Computed values

the HfSSe/SnS$_2$ heterobilayer (HfSSe on top, ordered Se-Hf-S from the bottom) at the midpoint between the AbC AcB and AbC BaC stackings (stacking notation starts at the bottom, capitals mark anions, common in-plane lattice imposed on the layers) was studied in rev-vdW-DF2 (remark: not checked against measurements; sensitive to the choice of valence shells), where its energy relative to AbC AcB stacking equals 10.95 meV per unit cell and its interlayer spacing between the facing atomic planes equals 3.142 Å.